First-principles data

iron on the gallium site with added hydrogen near the interface of a-SiO₂ on a-InGaZnO₄ (2.6 angstroms inside the InGaZnO₄ (amorphous) from interface 1) was studied in HISS (remark: one site in one model; the glass itself may hold the carrier; includes a wider rearrangement of the stack; not checked against measurements), where its transition level above valence band of amorphous InGaZnO4 (+3/+1) equals 0.67 eV.